{"formula": "CdZnS2", "sg": "No. 115", "xc": "r2SCAN+SOC", "r2SCAN Eg w/ SOC [eV]": 1.91}
{"formula": "Zr2Br3Cl", "sg": "No. 31", "xc": "r2SCAN+SOC", "r2SCAN Eg w/ SOC [eV]": 0.61}
{"formula": "Ba2NbSbO6", "sg": "No. 59", "xc": "r2SCAN+SOC", "r2SCAN Eg w/ SOC [eV]": 2.42}
{"formula": "Y2OS2", "sg": "No. 14", "xc": "r2SCAN+SOC", "r2SCAN Eg w/ SOC [eV]": 2.94}
{"formula": "Y3InS6", "sg": "No. 58", "xc": "r2SCAN+SOC", "r2SCAN Eg w/ SOC [eV]": 1.38}
{"formula": "Ca6Si2O", "sg": "No. 14", "xc": "r2SCAN+SOC", "r2SCAN Eg w/ SOC [eV]": 0.48}
{"formula": "K2CaYbP2", "sg": "No. 115", "xc": "r2SCAN+SOC", "r2SCAN Eg w/ SOC [eV]": 0.05}
{"formula": "Ba3LuB9O18", "sg": "P63/m", "xc": "r2SCAN+SOC", "r2SCAN Eg w/ SOC [eV]": 5.86}
{"formula": "Rb2ZnGe", "sg": "No. 63", "xc": "r2SCAN+SOC", "r2SCAN Eg w/ SOC [eV]": 0.70}
{"formula": "Na3BiCl6", "sg": "R-3", "xc": "r2SCAN+SOC", "r2SCAN Eg w/ SOC [eV]": 3.30}
{"formula": "Ba2(NO3)(OH)3", "sg": "No. 189", "xc": "r2SCAN+SOC", "r2SCAN Eg w/ SOC [eV]": 3.21}
{"formula": "KCaBiBr6", "sg": "P-31c", "xc": "r2SCAN+SOC", "r2SCAN Eg w/ SOC [eV]": 2.98}